Formula & Symmetry & Case & Functional & Remark & Substitution energy [eV] \\
\hline
La$_7$Zr & Fm$\bar{3}$m & point defect Lu$_\text{La}$ (next to 12 La), 1 of 28 replaced & r2SCAN & doubtful & 0.1 \\
Ta$_5$Mo$_4$ & P$\bar{3}$m1 & substitutional vanadium impurity at the tantalum site (site 3 of 3), 1 of 20 replaced & PET-OMat-S (machine-learned potential) & - & 0.2 \\
2H-barium nickelate & P6$_3$/mmc & point defect Ca$_\text{Ba}$, 1 of 6 replaced & BEEF-vdW & doubtful: it includes the strain energy of another functional's geometry & 0.8 \\
Pb$_7$STe$_6$ & P$\bar{1}$ & point defect In$_\text{Pb}$ (site 4 of 4), 1 of 14 replaced & HSE06 & - & 0.6 \\